Simulation summary

Q: What does LAK give for F6 Mn2 Pb1 (space group P-31m) (without spin polarization) (remark: doubtful: it includes the strain energy of another functional's geometry)?
A: The E − EFM (FM-initialized reference) is 3703 meV per Mn atom.

Task: estimate the LDA result for Hf1 N2 O8 Sr1 (space group P-3).
Answer: hole eff. mass (directional harmonic avg.) 1.608 m0

Task: estimate the PET-OMat-S (machine-learned potential) result for Bi1 In1 Pb2 S5 (space group Cmc2₁) (remark: doubtful: it relaxed to a cell whose proportions differ from the given one's by over 8%; without LO-TO splitting).
Answer: highest Γ-point phonon frequency 330 1/cm

Q: What does HSE06 give for Al3 Si2 Y2 (space group C2/m) ((100)-plane biaxial strain: -2.4%)?
A: The near-Fermi-level density of states (DOS, window half-width ≈ 0.2 eV) is 0.252 states/eV per atom.